{"formula": "amorphous Ga2O3", "case": "Ga atom (bonded to 5 O; 2.88 Å from the defect) at interstitial H (charge -1; as H on metal; nearest metals Ga at 1.6 Å, Ga at 1.9 Å, Ga at 2.9 Å, Ga at 3.0 Å and Ga at 3.4 Å)", "xc": "DFT (r2SCAN)", "remark": "such values missed their lab check; a learned potential made the glass; usually not the lowest form at this charge; includes a lasting rearrangement of the glass", "⁷¹Ga quadrupolar coupling constant C_Q [MHz]": -10.0, "asymmetry parameter η of the electric field gradient tensor": 0.84}
{"formula": "m-HfO₂", "case": "complex formed by a carbon atom occupying an oxygen lattice site and a tin atom occupying a hafnium lattice site, most stable configuration of each charge state", "xc": "hybrid DFT (HSE06)", "remark": "not checked against measurements", "hydrostatic strain-induced shift in formation energy for charge state q = -2 at ΔV/V = -1.5%, with EF at the valence band maximum [meV]": 218, "hydrostatic strain-induced shift in formation energy for charge state q = -2 at ΔV/V = +1.5%, with EF at the valence band maximum [meV]": -177, "change in defect formation energy at -2% biaxial strain in the (001) plane for charge state -2, with the Fermi level at the VBM [meV]": 331, "change in defect formation energy at +2% biaxial strain in the (001) plane for charge state -2, with the Fermi level at the VBM [meV]": -293, "formation energy change ΔE_form at the VBM for defect charge -2 (uniaxial stress ∥ [100], -1% strain) [meV]": 146, "formation energy change ΔE_form at the VBM for defect charge -2 (uniaxial stress ∥ [100], +1% strain) [meV]": -140}
{"formula": "Si₂N₂O", "case": "primary knock-on silicon atom, sinoite-type, c < b < a setting, N_3O_1 site, 200-atom supercell, 0 K, PKA directed ~3° from a back-bond direction pointing away from that neighbour, 68° from a nearest-neighbour bond direction, 81° to the c axis, impact parameter 1.6 Å to the N atom 0.7 Å ahead, one run with a 42.8 eV PKA", "xc": "r2SCAN molecular dynamics", "number of N lattice sites left unoccupied": 0.00, "number of O lattice sites left unoccupied": 0.00, "number of Si lattice sites left unoccupied": 1, "total number of atoms left in interstitial, off-lattice or antisite positions": 4, "N_repl (same-species replacements)": 0.00, "final PKA displacement [angstrom]": 5.6}
{"formula": "BN", "sg": "F-43m", "case": "N on B's site, charge +1, C3v symmetry, atom: the defect's N, with 3 N as neighbours", "xc": "PBEsol at r2SCAN's lattice", "highest single-atom vibrational wavenumber with all other atoms frozen [1/cm]": 845}
{"formula": "cubic Y2O3", "sg": "Ia-3", "case": "N on O's site, charge +2, C1 symmetry, local vibrational mode: the only one, mainly a stretch of O-N", "xc": "RPBE at r2SCAN's lattice", "remark": "its lab check passed, but had no case like this", "ν_harm [1/cm]": 997}
{"formula": "the reaction HCN* → CN* + H* on Al/Ru-terminated RuAl(110)", "xc": "RPBE//rev-vdW-DF2", "activation energy (Ea) relative to the adsorbed reactant state [eV]": 0.90, "transition-state energy referenced to the vapor-phase reactant [eV]": -0.58}
{"formula": "the reaction SiH2I2* → SiHI2* + H* on Si-terminated IrSi(011) (axes b < a < c) precovered with 19.1 Ir per nm²", "case": "1.57 nm² cell", "xc": "rev-vdW-DF2", "remark": "this method missed its lab check on clean surfaces' barriers; the surface itself rearranges; an adsorbed state may be short-lived; the saddle has no imaginary mode on a rigid slab", "transition-state energy relative to the separately adsorbed products [eV]": 2.14}
{"formula": "OH-terminated amorphous InGaZnO₄ (6.9 OH nm⁻²)", "case": "band of the bend of OH bonded to Ga (the higher in wavenumber of 2 such; one mode per cell) at the reacting site before the step O-H* + AlMe3 → O-AlMe2* + CH4, 1.2 nm² surface cell", "xc": "r2SCAN+rVV10", "remark": "not checked against measurements; one small patch, and a learned potential made the glass", "IIR per cell (E ⊥ surface) [km/mol]": 19}
{"formula": "C on Si's site near the interface of nitrided SiO2 on the polar faces of 4H-SiC", "case": "in amorphous SiO₂, 5.6 Å from interface 2 (nitrided SiO₂ on C-face 4H-SiC(000-1)), site bonded to 4 O", "xc": "HISS", "remark": "one site in one model; shallow levels aren't counted", "stable charge state q for all Fermi levels in the 4H-SiC gap [e]": 0.00}
{"formula": "zinc-blende InP", "sg": "F-43m", "case": "O on P's site next to S on P's site, charge +1, spin 1/2, about Cs symmetry, nucleus: In with 1 O at 2.31 Å, 2 P at 2.58 Å and 1 S at 2.72 Å, with the most spin", "xc": "DD-PBE0 on HSE06 geometries", "remark": "this charge is never the stable one; the isotropic part lacks core polarization", "isotropic part of the ¹¹⁵In hyperfine interaction [MHz]": 1988, "axial component of the ¹¹⁵In hyperfine tensor, (A∥ − a_iso)/2 [MHz]": 26.7}
{"formula": "pre-reaction complex of the gas-phase ligand exchange Ga(C₂H₅)₃ + SiCl(CH₃)₃ → Ga(C₂H₅)₂Cl + Si(CH₂CH₃)(CH₃)₃", "case": "singlet spin state", "xc": "r2SCAN-D4//ωB97X-D3(BJ)", "remark": "not checked against measurements", "enthalpy relative to the separated reactants at 298 K [kJ mol⁻¹]": -28.6}
{"formula": "hydroxylated α-Al₂O₃(0001) surface with 15.3 bridging OH groups per nm²", "case": "O atom (in C6H14AlO2; bonded to C and Al; accepting an H bond from O; one of 2 alike) of the adsorbed product of the step O-H* + Al(OiPr)3 → O-Al(OiPr)2* + iPrOH, areal coverage of 0.73 per square nanometer", "xc": "r2SCAN ΔSCF on r2SCAN+rVV10 geometries", "remark": "its lab check passed, but had no case like this; the product may have lower forms", "O 1s binding energy (referenced to the vacuum level of the adsorbate-free surface, calibrated to one measured line) [eV]": 534.77, "oxygen 1s core-electron binding energy shift (ΔCEBE) from the same level in the substrate [eV]": 0.53, "initial-state contribution to the O 1s core-level shift relative to the substrate peak [eV]": 0.16, "O 1s core-level shift from the substrate line (final-state part only) [eV]": 0.37}